First-principles data

Ga1 Mg1 Zn1 (#216) / AM05 / min. optical phonon freq. at Γ (imag. as negative): 154.9 cm-1
F1 Ge1 N1 Sn1 Sr6 (#216), on the lattice of Sr6SnPbNF / r2SCAN / min. optical phonon freq. at Γ (imag. as negative): -38.34 cm-1
Ge1 O5 Sb2 (#36) / PBEsol / min. optical phonon freq. at Γ (imag. as negative): 55.58 cm-1 / relative permittivity εr (electronic contribution, averaged over directions): 5.247 / orientationally averaged refractive index in the long-wavelength limit: 2.291
eta-AuSn4 (Ccce) / PET-OMAD-S (machine-learned potential) / min. optical phonon freq. at Γ (imag. as negative): 33.67 cm-1
ordered Cd0.125Hg0.5Zn0.375S (#160) / Stillinger-Weber (force field) / min. optical phonon freq. at Γ (imag. as negative): 23.20 cm-1
Al1 As3 B3 N1 (#6) / PBEsol / min. optical phonon freq. at Γ (imag. as negative): -181.6 cm-1
As2 Ni1 Pt1 (#164) / SevenNet-0 (machine-learned potential) / min. optical phonon freq. at Γ (imag. as negative): 32.79 cm-1
Pb7Sn3 (C2/m), -2% biaxial strain in the (001) plane / PBEsol / min. optical phonon freq. at Γ (imag. as negative): 24.89 cm-1
NaLiAu2F8 (C2/m), +3.6% biaxial strain in the (001) plane / PBE0 / min. optical phonon freq. at Γ (imag. as negative): -115.4 cm-1
Bi1 Cs1 F6 Rb2 (#146) / HSE06 / min. optical phonon freq. at Γ (imag. as negative): 56.97 cm-1
Ba2IrH5 (I4mm) / PBEsol / min. optical phonon freq. at Γ (imag. as negative): 85.56 cm-1
Ti2InGa (P4/mmm) / HSE06 / min. optical phonon freq. at Γ (imag. as negative): 104.2 cm-1